DFT results

reaction of adsorbed Ni(C2H5)Cl with adsorbed H to form adsorbed NiCl and adsorbed C2H6 on the Al-terminated (10-11) facet of Ni2Al3 | harmonic transition-state theory on RPBE//rev-vdW-DF2 (remark: the saddle is only one stage's, and another may be higher; DFT didn't follow the whole path) | log10 of the site-normalized forward rate constant in s⁻¹ at unit coverages, 200 °C: 3.7 | log10 of the site-normalized forward rate constant in s⁻¹ at unit coverages, 300 °C: 5.4 | log10 of the site-normalized forward rate constant in s⁻¹ at unit coverages, 400 °C: 6.5 | log10 of the reverse rate coefficient in s⁻¹ per surface site at 300 °C, for unit coverages of the reacting species: 2.8
reaction Sc(CH3NCH2)* → Sc* + CH3NCH2* on Sc/Si-terminated ScSi(010) (axes c < a < b) | harmonic transition-state theory on RPBE//rev-vdW-DF2 | 200 °C forward rate constant, log10(k/s⁻¹): -4.6 | 300 °C forward rate constant, log10(k/s⁻¹): -1.4 | 400 °C forward rate constant, log10(k/s⁻¹): 0.8 | log10 of the reverse rate coefficient in s⁻¹ per surface site at 300 °C, for unit coverages of the reacting species: 10.2
a-In–Ga–Zn–O with cation ratio In:Ga:Zn = 1:1:4, Zn atom (bonded to 4 O; 3.61 Å from the defect) at interstitial H (charge -1; as a hydroxyl; nearest metals Zn at 2.4 Å, Ga at 2.6 Å, Zn at 2.6 Å, Ga at 2.7 Å and Zn at 2.8 Å) | r2SCAN (remark: not checked against measurements; a learned potential made the glass; the structure isn't a minimum in HSE06; it may ionize in a larger cell; metals trap two of the electrons, and in HSE06 such forms are almost never as stable as charge +1; includes a lasting rearrangement of the glass; without the cell's charged background, about 0.2 eV higher per unit of positive charge; with the core hole its sign may differ) | initial-state Zn 1s binding energy relative to the average for zinc in the defect-free film: 0.35 eV | initial-state zinc 1s core-electron binding energy minus that of the same atom without the defect: 0.01 eV
SiCl4* → SiCl3* + Cl* step on a NiSi(111) slab with Ni/Si termination and 1.3 iPr-amd per nm² already adsorbed, 1.54 nm² cell, iPr-amd: N,N'-diisopropylacetamidinate | harmonic transition-state theory on r2SCAN+rVV10//rev-vdW-DF2 (remark: the same calculation in rev-vdW-DF2 missed its lab check on clean surfaces' barriers; DFT didn't follow the whole path; may be too fast, as any rise to the separated fragments isn't counted) | 200 °C forward rate constant, log10(k/s⁻¹): 6.6 | 300 °C forward rate constant, log10(k/s⁻¹): 7.5 | 400 °C forward rate constant, log10(k/s⁻¹): 8.2 | log10 γ (reaction probability per gas-phase collision with the surface, no blocking by the layer, 300 °C): -4.4
ZrN in Fm-3m, under a constant hydrostatic pressure of 4 GPa, in tension along [111], other stresses relaxed, stress and strain counted from the hydrostatic state | r2SCAN | H(ε = 15%) − H(ε = 0) in tension: 264.0 meV/atom | H(ε = 17.5%) − H(ε = 0) in tension: 355.7 meV/atom | H(ε = 20%) − H(ε = 0) in tension: 459.3 meV/atom
bilayer of GaSe-type Ga2SSe (Se-Ga-Ga-S from the bottom) on GaS in AbbA BccB stacking, site order bottom to top, uppercase = anion, coherently strained layers | r2SCAN+rVV10 (remark: not checked against measurements) | van der Waals gap (distance between facing atomic planes): 3.278 Å | dipole potential step (upper vacuum relative to lower vacuum): -220.6 mV | in-plane rigid-layer mode frequency: 14.2 1/cm | interlayer breathing frequency ω_LB in the rigid-layer model: 28.1 1/cm | interlayer charge transfer (electrons moved from the lower to the upper layer): 0.24 ×10¹² cm⁻²
bond scission in SiCl2F2* yielding SiClF2* + Cl* on Si-terminated HfSi(210) (axes chosen so that b < c < a) | RPBE//rev-vdW-DF2 (remark: DFT didn't follow the whole path; the reactant is unbound in this method, so this means little) | transition-state energy relative to the adsorbed reactant: 0.44 eV
cubic In2O3, Ga–Mo complex (Ga(In)–Mo(In)), charge +2, spin 1/2, on the In site with 6 O at a mean 2.19 Å and the In site with 6 O at a mean 2.19 Å, about C1 symmetry, nucleus: In with 6 O at 2.15 to 2.35 Å, 3.36 Å from the atom with the most spin | r2SCAN on HSE06 geometries | C_Q(¹¹⁵In): 195 MHz | Voronoi spin population of the atom: 0.003 electrons
hydroxylated monoclinic HfO2(-111), with 2.3 terminal OH and 2.3 bridging OH per nm², N atom (in C9H17HfN2O3; bonded to 2 C and Hf, and to Hf of the surface; one of 2 alike) of the adsorbed product of the step O-Hf(C5H5)(NMe2)2* + O3 → O-Hf(C5H5)(NMe2)(NMeCH2-OOOH)* (earlier: HfCp(NMe2)3 binds at O-H and loses NMe2 as HNMe2), coverage 0.76 per nm² | PBEsol ΔSCF on r2SCAN+rVV10 geometries (remark: not checked against measurements; the product may have lower forms) | core-level N 1s binding-energy shift relative to N bonded to 2 C and Hf in gaseous HfCp(NMe2)3, a mean over 3 such atoms: 0.25 eV
non-crystalline InGaZnO4, one Ne atom | transition-state theory on rev-vdW-DF2 on r2SCAN+rVV10 geometries (remark: not checked against measurements; a learned potential made the glass; uncertain by an order of magnitude or more; a real film may be far more permeable; in some cells a lower path may be missing, or the top is approximate, as no saddle converged) | log10 of the permeation coefficient in mol/(m·s·Pa) (low-pressure limit, 25 °C, median of 5 cells): -58.6 | log10 of the permeation coefficient in mol/(m·s·Pa) (low-pressure limit, 200 °C, median of 5 cells): -42.2 | log10 of the permeation coefficient in mol/(m·s·Pa) (low-pressure limit, 400 °C, median of 5 cells): -33.8
perovskite (BaZrO3)_8 cell with In occupying 1 and Ta occupying 1 of the Zr positions, lowest-energy configuration found, zero stress, SG P-1, pseudocubic a ≤ b ≤ c, single-domain, 0 K, strain held fixed | r2SCAN+rVV10 with PBEsol's Born charges and ε∞ (remark: this method missed its lab check; its symmetry isn't settled) | smallest principal component of the static permittivity tensor: 43.5 | intermediate principal component of the diagonalized static dielectric tensor: 52.9 | largest principal component of the total (electronic + ionic) static dielectric tensor: 53.7
m-ZrO2, C–N complex (C(O)–N(O)), charge +2, spin 1/2, on the O site with 3 Zr at a mean 2.09 Å and the O site with 3 Zr at a mean 2.09 Å, about C1 symmetry, nucleus: C with 1 N at 1.23 Å and 2 Zr at 2.29 to 2.41 Å, part of the defect and with the most spin | DD-PBE0 on HSE06 geometries | isotropic ¹³C hyperfine coupling constant: 16.4 MHz | b(¹³C) (where A∥ = a + 2b): 36.3 MHz | Voronoi spin population of the atom: 0.379 electrons
COOH adsorbed on the Ir(111) surface precovered with 7.8 × 10^14 CO/cm², slab cell with a surface area of 1.03 nm² | rev-vdW-DF2 (remark: the layer rearranges into a higher form than its reference, and a lower one may exist) | Bader charge on the adsorbate (net): -0.24 e | adsorbate-induced work function change: -0.06 eV | ω_max of the adsorbate (harmonic): 3546 1/cm
SiO2(101) surface (α-cristobalite) bearing 4.9 OH/nm² as single silanols, reaction O-WCl4* + ZnEt2 → O-WEtCl3* + ZnEtCl (ligand swap with a co-reactant; following O-H* + WCl5 → O-WCl4* + HCl; the grafted W is bonded to one O and one OH of the surface), in-plane supercell area 1.63 nm² | HSE06-D3(BJ)//r2SCAN+rVV10 (remark: not checked against measurements) | forward reaction barrier from the adsorbed state: 0.14 eV | E_TS relative to separated reactants: -0.68 eV | reverse activation barrier measured from the adsorbed final state: 0.98 eV | maximum uphill energy along the full pathway through desorption, from any state to any later one: 0.82 eV
rutile SnO2, S substitutional on O (S(O)), electrically neutral, 1x10^20 defects/cc | HSE06 (partly with r2SCAN force constants) + T-matrix and Boltzmann transport (remark: the same calculation in r2SCAN missed its lab check) | average defect scattering rate of 1.5 THz phonons from mass contrast alone: 0.013 ns⁻¹ | average defect scattering rate of 2 THz phonons from mass contrast alone: 0.041 ns⁻¹ | average defect scattering rate of 3 THz phonons from mass contrast alone: 0.19 ns⁻¹ | average defect scattering rate of 4 THz phonons from mass contrast alone: 1.2 ns⁻¹ | average defect scattering rate of 6 THz phonons from mass contrast alone: 23 ns⁻¹ | average defect scattering rate of 8 THz phonons from mass contrast alone: 10 ns⁻¹
a-InZnO (In:Zn = 1:1), O atom (neighbours Zn at 1.91 Å (which has 4 O), Zn at 2.00 Å (4 O), Zn at 2.01 Å (4 O), In at 2.13 Å (4 O); 2.89 Å from the defect) at an O vacancy (charge 0; the missing O was bonded to 1 In and 2 Zn; nearest metals Zn at 1.4 Å, Zn at 1.7 Å, In at 1.9 Å, Zn at 3.4 Å and Zn at 3.5 Å) | LAK on r2SCAN geometries (remark: such values missed their lab check; a learned potential made the glass) | C_Q (e²qQ/h) of ¹⁷O: -1.51 MHz | η_Q: 0.46